DFT results

compound; symmetry; case; measured; functional; result
half-Heusler BiPtLu; -; -; -; r2SCAN meta-GGA; "crystal density 13.25 g/cm^3; decomposition energy (negative if stable) -172 meV atom⁻¹; energy of cohesion 5.19 eV atom⁻¹; total DOS at the Fermi energy 0.03 per eV per atom"
In7AlP8; F-43m; -; -; r2SCAN meta-GGA; "crystal density 4.47 g/cm^3; decomposition energy (negative if stable) 10 meV atom⁻¹; energy of cohesion 3.38 eV atom⁻¹"
Ta2AlC MAX phase; P63/mmc; no spin; Ta2AlC (P63/mmc): density = 11.82 g/cm³ (theoretical density from lattice parameters); r2SCAN meta-GGA; "crystal density 11.67 g/cm^3; energy of cohesion 7.37 eV atom⁻¹; total DOS at the Fermi energy 0.312 per eV per atom"
Ga5Sc3O12; Cm, monoclinic; -; -; r2SCAN meta-GGA; "crystal density 4.89 g/cm^3; decomposition energy (negative if stable) 11 meV atom⁻¹; energy of cohesion 5.76 eV atom⁻¹"
Sn15Ca16SiO48; P-1, triclinic; -; -; GGA-PBEsol; "crystal density 5.49 g/cm^3; decomposition energy (negative if stable) 21 meV atom⁻¹"
Pd2Sb; Cmc21; -; density = 10.694 g/cm³ (naldrettite, calculated from X-ray cell); GGA-PBEsol; "crystal density 10.82 g/cm^3; decomposition energy (negative if stable) -5 meV atom⁻¹; total DOS at the Fermi energy 0.23 per eV per atom"
Fe2MgCu3O8; R-3m, rhombohedral; -; -; r²SCAN+U; "crystal density 5.31 g/cm^3; decomposition energy (negative if stable) 21 meV atom⁻¹; total DOS at the Fermi energy 0.29 per eV per atom"
MgFeCrO4; P4122; -; -; r²SCAN+U; "crystal density 4.51 g/cm^3; decomposition energy (negative if stable) -2 meV atom⁻¹"
AuIn16Nb15O48; P1; -; -; r²SCAN+rVV10; "crystal density 5.42 g/cm^3; decomposition energy (negative if stable) 142 meV atom⁻¹; energy of cohesion 5.80 eV atom⁻¹; total DOS at the Fermi energy 0.05 per eV per atom"
AZTS; I-42m, tetragonal; -; Ag2ZnSnS4 (pirquitasite, I-4): density = 4.822 g/cm³ (X-ray density, natural mineral); r²SCAN+rVV10; "crystal density 4.86 g/cm^3; decomposition energy (negative if stable) 27 meV atom⁻¹; energy of cohesion 3.44 eV atom⁻¹"
BaCrN2; Cmce; -; -; r2SCAN meta-GGA; "crystal density 5.55 g/cm^3; decomposition energy (negative if stable) 31 meV atom⁻¹; energy of cohesion 4.74 eV atom⁻¹; total DOS at the Fermi energy 0.21 per eV per atom"
ZrSc3O; P4/mmm, tetragonal; -; -; r²SCAN+rVV10; "crystal density 4.30 g/cm^3; decomposition energy (negative if stable) 112 meV atom⁻¹; energy of cohesion 5.50 eV atom⁻¹; total DOS at the Fermi energy 1.04 per eV per atom"
Na2Al2Si3O10; C2; -; -; r2SCAN meta-GGA; "crystal density 2.23 g/cm^3; decomposition energy (negative if stable) 55 meV atom⁻¹; energy of cohesion 5.98 eV atom⁻¹"
Ag3Sr2; Cmcm, orthorhombic; -; -; r2SCAN meta-GGA; "crystal density 5.74 g/cm^3; decomposition energy (negative if stable) 17 meV atom⁻¹; energy of cohesion 2.71 eV atom⁻¹; total DOS at the Fermi energy 0.46 per eV per atom"
digallium trisulfide; C2/c, monoclinic; -; "Ga2S3 (Cc): cohesive energy = 3.92 eV per atom (heats of formation); Ga2S3 (α): density = 3.65 g/cm³"; r2SCAN meta-GGA; "crystal density 3.44 g/cm^3; decomposition energy (negative if stable) 49 meV atom⁻¹; energy of cohesion 3.65 eV atom⁻¹"
BaMg9Rh2; I41/amd; -; -; r2SCAN meta-GGA; "crystal density 3.49 g/cm^3; decomposition energy (negative if stable) 14 meV atom⁻¹; energy of cohesion 2.61 eV atom⁻¹; total DOS at the Fermi energy 0.50 per eV per atom"
Hf16Zr16Ni; P4/mmm; no spin; -; r2SCAN meta-GGA; "crystal density 9.73 g/cm^3; energy of cohesion 5.93 eV atom⁻¹; total DOS at the Fermi energy 1.214 per eV per atom"
GaPtLa; Pnma, orthorhombic; -; -; r2SCAN meta-GGA; "crystal density 10.35 g/cm^3; decomposition energy (negative if stable) -20 meV atom⁻¹; energy of cohesion 5.27 eV atom⁻¹; total DOS at the Fermi energy 0.50 per eV per atom"
W31Ca; Fm-3m, cubic; nonmagnetic calculation; -; r2SCAN meta-GGA; "crystal density 18.54 g/cm^3; energy of cohesion 7.67 eV atom⁻¹; total DOS at the Fermi energy 0.434 per eV per atom"
Zr8C4O3; R-3m, rhombohedral; -; -; r2SCAN meta-GGA; "crystal density 6.78 g/cm^3; decomposition energy (negative if stable) 15 meV atom⁻¹; energy of cohesion 7.39 eV atom⁻¹; total DOS at the Fermi energy 0.31 per eV per atom"
orthorhombic CZSiS; -; -; density = 3.94 g/cm³ (orthorhombic); r2SCAN meta-GGA; "crystal density 4.04 g/cm^3; decomposition energy (negative if stable) -15 meV atom⁻¹; energy of cohesion 3.90 eV atom⁻¹"
V3Nb4FeSe20; Pm, monoclinic; -; -; r²SCAN+rVV10; "crystal density 5.91 g/cm^3; decomposition energy (negative if stable) 5 meV atom⁻¹; energy of cohesion 4.37 eV atom⁻¹; total DOS at the Fermi energy 0.32 per eV per atom"
Al2AuTi; P4/mmm, tetragonal; -; -; r2SCAN meta-GGA; "crystal density 7.89 g/cm^3; decomposition energy (negative if stable) -22 meV atom⁻¹; energy of cohesion 4.36 eV atom⁻¹; total DOS at the Fermi energy 0.44 per eV per atom"
ZnPd2Sc; I4/mmm, tetragonal; -; -; r2SCAN meta-GGA; "crystal density 8.60 g/cm^3; decomposition energy (negative if stable) -11 meV atom⁻¹; energy of cohesion 4.23 eV atom⁻¹; total DOS at the Fermi energy 0.37 per eV per atom"
AlMn3Nb2; P6_3/mmc, hexagonal; -; -; r2SCAN meta-GGA; "crystal density 7.06 g/cm^3; decomposition energy (negative if stable) -13 meV atom⁻¹; energy of cohesion 4.54 eV atom⁻¹; total DOS at the Fermi energy 0.56 per eV per atom"
AgCuS; Pnma; -; AgCuS (stromeyerite, Cmcm): density = 6.26 g/cm³; r2SCAN meta-GGA; "crystal density 6.33 g/cm^3; decomposition energy (negative if stable) 16 meV atom⁻¹; energy of cohesion 3.41 eV atom⁻¹"
AgCO2N3; Pbcm, orthorhombic; -; -; r2SCAN meta-GGA; "crystal density 3.33 g/cm^3; decomposition energy (negative if stable) 766 meV atom⁻¹; energy of cohesion 4.17 eV atom⁻¹"
KCa2Si3O9H; P-1, triclinic; -; -; r2SCAN meta-GGA; "crystal density 2.89 g/cm^3; decomposition energy (negative if stable) 4 meV atom⁻¹; energy of cohesion 5.85 eV atom⁻¹"
Co6FeMn; Amm2, orthorhombic; -; -; r2SCAN meta-GGA; "crystal density 8.49 g/cm^3; decomposition energy (negative if stable) 10 meV atom⁻¹; energy of cohesion 4.64 eV atom⁻¹; total DOS at the Fermi energy 0.70 per eV per atom"
Rh2CaSi2; I4/mmm, tetragonal; -; -; r2SCAN meta-GGA; "crystal density 6.04 g/cm^3; decomposition energy (negative if stable) -115 meV atom⁻¹; energy of cohesion 5.51 eV atom⁻¹; total DOS at the Fermi energy 0.28 per eV per atom"
BaAg2SiS4; I-42m; -; -; r2SCAN meta-GGA; "crystal density 4.58 g/cm^3; decomposition energy (negative if stable) -26 meV atom⁻¹; energy of cohesion 4.10 eV atom⁻¹"
chromium tetraphosphide; C2/c, monoclinic; nonmagnetic calculation; -; r2SCAN meta-GGA; "crystal density 3.93 g/cm^3; energy of cohesion 3.69 eV atom⁻¹"